compound; symmetry; theory; E_f [eV atom⁻¹]
V3Co; Pm-3n; SevenNet-0 (machine-learned potential); -0.19
Al2 As1 Ga1 P2; I-4m2; GGA-PBEsol; -0.46